DFT-PBEsol predicts that Zr2MoSiC4 [P3m1, #156] has a formation energy of 0.11 eV atom⁻¹.
DFT-PBEsol gives La2VAlO6 [P4/mmm, #123] a formation energy of -3.17 eV atom⁻¹.
DFT-HSE06 predicts that ordered Al4.5Ga1.5N [P-3m1, #164] has a formation energy of -0.05 eV atom⁻¹.
DFT-PBEsol gives B2 nickel monoaluminide [Pm-3m, #221] a formation energy of -0.68 eV atom⁻¹. In experiments on it, the formation enthalpy is -118 kJ/mol, or -0.609 eV/atom (ordered).